DFT results

crystal; case; functional; remark; ground-state q_Bader(Ta) [e]; Bader charge of Ta with the core hole (hole charge included) [e]
bare cubic TaN(100), distorted; "surface Ta atom (bonded to 5 N, and to Cl of the adsorbate; 0.7 Å below the adsorbate-free surface's top heavy atom; one of 2 alike) beside intact adsorbed MoO2Cl2, coverage 0.65 per nm²"; r²SCAN on r²SCAN+rVV10 geometries; "the thin slab distorts; the surface is metastable, as it has a lower form"; 1.98; 1.49